Computed values

r²SCAN with HSE06 band edges run on K2Pb(SO4)2 in R-3m, N on O's site, site 6c at 0 0 0.33 finished: number of unpaired electrons in the +2 charge state = 1, number of unpaired electrons in the +1 charge state = 0.00, number of unpaired electrons in the 0 charge state = 1, number of unpaired electrons in the -1 charge state = 0.00
r²SCAN with HSE06 band edges run on rhombohedral GaLaO3, silicon replacing gallium (Si_Ga) (remark: further charges may be stable) finished: number of unpaired electrons in the +1 charge state = 0.00, number of unpaired electrons in the 0 charge state = 1